{"compound": "ZrO2:Sr (Pca2₁, 3.12% cation-site substitution, 1.56% of O sites vacant for charge balance)", "system": "(001) film at -1% biaxial strain, one quasi-random Zr31SrO63 cell, uniform polarization reversal with oxygen crossing the cation planes, through Pbcm", "method": "DFT-LDA", "remark": "not checked against measurements", "energy barrier for polarization reversal [meV per formula unit]": 134.1, "ΔE between final and initial polarization states, E_final − E_initial, with dopants kept on their original sites [meV per formula unit]": -0.1, "Ps along c (ΔP/2) [μC/cm2]": 64.3}
{"compound": "polar orthorhombic (Pca21) HfO2 with Ga on 12.5% of the cation sites and Ta on 12.5% of the cation sites", "system": "stress-free, one quasi-random Hf24Ga4Ta4O64 cell, lowest unconstrained path found for polarization reversal in 32 formula units", "method": "DFT-LDA", "remark": "not checked against measurements; the saddle is unconfirmed", "energy barrier for polarization reversal [meV per formula unit]": 16.6}
{"compound": "polar orthorhombic (Pca21) ZrO2 with Si on 3.12% of the cation sites and uncompensated vacancies on 1.56% of the O sites", "system": "stress-free, one quasi-random Zr31SiO63 cell, uniform polarization reversal through the tetragonal structure", "method": "DFT (PBEsol)", "remark": "not checked against measurements", "energy barrier for polarization reversal [meV per formula unit]": 27.8, "ΔE between final and initial polarization states, E_final − E_initial, with dopants kept on their original sites [meV per formula unit]": 13.2, "Ps along c (ΔP/2) [μC/cm2]": 50.7}
{"compound": "wurtzite AlN in which Hf replaces 4.17% of the cations and C replaces 4.17% of the anions", "system": "stress-free, one quasi-random Al46Hf2C2N46 cell, lowest unconstrained path found for polarization reversal in 48 formula units", "method": "HSE06 on r²SCAN+rVV10 geometries", "remark": "not checked against measurements", "energy barrier for polarization reversal [meV per formula unit]": 79.8}
{"compound": "Sc-doped wurtzite GaN with Sc on 41.7% of cation sites", "system": "(0001) film at +1% biaxial strain, one quasi-random Ga28Sc20N48 cell, lowest unconstrained path found for polarization reversal in 48 formula units", "method": "r2SCAN meta-GGA", "remark": "not checked against measurements", "energy barrier for polarization reversal [meV per formula unit]": 67.1}
{"compound": "HfO2:Al (Pca2₁, 12.5% cation-site substitution, 3.12% of O sites vacant for charge balance)", "system": "stress-free, one quasi-random Hf28Al4O62 cell, uniform polarization reversal with oxygen crossing the cation planes, through Pbcm", "method": "DFT (PBEsol)", "remark": "not checked against measurements; a more distorted form of the stress-free polar phase is lower", "energy barrier for polarization reversal [meV per formula unit]": 173.5, "ΔE between final and initial polarization states, E_final − E_initial, with dopants kept on their original sites [meV per formula unit]": 15.9, "Ps along c (ΔP/2) [μC/cm2]": 82.6}
{"compound": "polar orthorhombic (Pca21) Hf0.25Zr0.75O2 with uncompensated vacancies on 3.12% of the O sites", "system": "stress-free, one quasi-random Zr24Hf8O62 cell, uniform polarization reversal through the tetragonal structure", "method": "HSE06 on r²SCAN+rVV10 geometries", "remark": "not checked against measurements", "energy barrier for polarization reversal [meV per formula unit]": 50.0}
{"compound": "polar orthorhombic (Pca21) Hf0.5Zr0.5O2 with Si on 6.25% of the cation sites", "system": "stress-free, one quasi-random Hf15Zr15Si2O64 cell, uniform polarization reversal with oxygen crossing the cation planes, through Pbcm", "method": "r2SCAN meta-GGA", "remark": "not checked against measurements", "energy barrier for polarization reversal [meV per formula unit]": 195.0, "ΔE between final and initial polarization states, E_final − E_initial, with dopants kept on their original sites [meV per formula unit]": 2.1, "Ps along c (ΔP/2) [μC/cm2]": 83.1}